First-principles data

K3La3O8Pu (R-3m) by r2SCAN shifted to the HSE06 gap → long-wavelength refractive index 1.79, high-frequency dielectric constant 3.19, index of refraction at 589 nm 1.82, static electronic birefringence 0.133, birefringence value (Δn) at λ = 589 nm 0.146, Abbe's number 38
GdLiRhSb (F-43m) by r2SCAN shifted to the HSE06 gap → direct absorption coefficient at 589 nm 33 per μm, photovoltaic efficiency limit of a 0.5 μm film from direct optical transitions 24.1 %
Co3RhSc2 (P63/mmc) by r2SCAN meta-GGA → average Bader volume per Sc atom 10.7 Å³, average Bader volume per Co atom 14.8 Å³, average Bader volume per Rh atom 20.5 Å³
Mg4AgZn2 (R-3m) by r2SCAN meta-GGA → L* value 89, a* -3, CIE 1976 b* coordinate -1, C* 3
Ag6CaPd6 (Immm) by r2SCAN meta-GGA → formation energy -0.19 eV per atom
Al4GaV4 (I4/mmm) by r2SCAN meta-GGA → V 3d partial density of states at the Fermi level per eV per V atom 0.53, Ga 4s partial density of states at the Fermi level per eV per Ga atom 0.026, Ga 4p partial density of states at the Fermi level per eV per Ga atom 0.18, Al 3p partial density of states at the Fermi level per eV per Al atom 0.14
Al2GeO5 (Pnnm) by r2SCAN meta-GGA → Al 3p orbital occupancy per atom 0.7, mean energy of the filled aluminum 3p states measured from the valence band edge -3.78 eV, Ge 4s orbital occupancy per atom 0.5, mean energy of the filled germanium 4s states measured from the valence band edge -7.57 eV, Ge 4p orbital occupancy per atom 1.0, mean energy of the filled germanium 4p states measured from the valence band edge -4.51 eV
PtSi2Zr (Cmcm) by r2SCAN meta-GGA → NN Si–Si separation 2.34 Å, nearest-neighbour bond length d(Pt–Si) 2.35 Å, nearest-neighbour bond length d(Zr–Si) 2.81 Å
H5Li2Mn (Pmn21) by r2SCAN meta-GGA → conduction-band effective mass 2.80 m_0
Ba4Ru3TaO12 (R-3m) by r2SCAN meta-GGA → D_calc 7.38 g/cc
Co12P7Sr2 (P-6) by r2SCAN meta-GGA → average Bader volume per Sr atom 14.5 Å³, average Bader volume per Co atom 10.7 Å³, average Bader volume per P atom 14.5 Å³
Sn2Sr5Te2 (Cmce) by r2SCAN+rVV10 → formation energy -1.37 eV per atom
Fe4SnSb12 (Im-3) by r2SCAN meta-GGA → mean atoms-in-molecules (AIM) charge on Fe 0.08 e, mean atoms-in-molecules (AIM) charge on Sn 0.43 e, mean atoms-in-molecules (AIM) charge on Sb -0.06 e
Au2U (P6/mmm) by r2SCAN meta-GGA → U 6d partial density of states at the Fermi level per eV per U atom 0.22, U 5f partial density of states at the Fermi level per eV per U atom 0.68, Au 5d partial density of states at the Fermi level per eV per Au atom 0.033
C20H17NO (P-1) by HSE06 hybrid DFT → calculated bandgap energy 4.04 eV
Hf3ZnAl3 (C2/m) by r2SCAN meta-GGA → Re εr at 633 nm wavelength 2.7, dielectric loss factor ε″ at 633 nm wavelength 18